Computed values

| crystal | symmetry | case | theory | remark | ΔE_f [eV atom⁻¹] | expt. |
|---|---|---|---|---|---|---|
| Nb2Sn3S6Se4 | Cm | - | r2SCAN+D3(BJ) | - | -0.73 | - |
| C3N4Si | Pm, monoclinic | - | RPA@r2SCAN | - | 0.35 | - |
| As3Bi2PSb2 | Cm, monoclinic | - | HSE | doubtful: it includes the strain energy of another functional's geometry | 0.02 | - |
| ClIO4Rb2 | C2/m, monoclinic | - | HSE | doubtful: two programs disagree under PBEsol | -0.75 | - |
| AsP | C2/m | sheet, 1 layer | HSE06+D3(BJ) | doubtful: it includes the strain energy of another functional's geometry | 0.28 | - |
| Co2NiPd | P3m1, trigonal | - | MACE-MPA-0 (machine-learned potential) | - | 0.06 | - |
| AsLaPt | P-6m2, hexagonal | - | GGA-PBEsol | - | -1.31 | - |
| Au5InPdSb | Amm2, orthorhombic | - | r²SCAN | - | -0.09 | - |
| tungsten ditelluride | Pnma, orthorhombic | - | r2SCAN+D3(BJ) | - | -0.11 | WTe2 (Pmn21): formation enthalpy -38 kJ/mol, or -0.131 eV/atom (single crystal, 298.15 K, fluorine combustion calorimetry) |
| Ga6HfPt | R-3m, rhombohedral | - | SevenNet-l3i5 (machine-learned potential) | doubtful: it relaxed to a cell whose proportions differ from the given one's by over 8% | -0.30 | - |
| FeGeSc | I4/mmm, tetragonal | - | HSE | doubtful: it includes the strain energy of another functional's geometry | -0.38 | - |
| Re3Ta2W2 | Cm, monoclinic | - | BEEF-vdW | doubtful: it includes the strain energy of another functional's geometry | -0.11 | - |
| BaGa2In2Mg | P-3m1, trigonal | - | SOGGA11 | - | -0.35 | - |
| AsAuKRb | Ama2, orthorhombic | - | vdW-DF3-opt1 | doubtful: it includes the strain energy of another functional's geometry | -0.53 | - |
| ordered Zn0.5Hg0.5Se | Cm, monoclinic | - | GGA-PBEsol | - | -0.41 | - |
| AsLa2Se | I4_1/amd, tetragonal | - | GGA-PBEsol | - | -1.83 | - |